Computed values

formula	symmetry	functional	calculated band gap [eV]
hexagonal TiNbB4	#191	PBEsol	0.00
MgZr6S8	Fm-3m	r2SCAN	0.00
monoclinic BaCrTeO6	#5	HSE06	2.89
triclinic Pb2SnC6N3H24I7Br2	#1	HSE06	2.16